a Si dangling bond (backed by three C) near the interface of SiO2 on 4H-SiC(11-20), 0.8 Å into the 4H-SiC from interface 1 by HISS (remark: one site in one model; shallow levels aren't counted) → equilibrium charge state for E_F = E_VBM of 4H-SiC 1 e, thermodynamically stable charge state with the Fermi level at the 4H-SiC CBM -1 e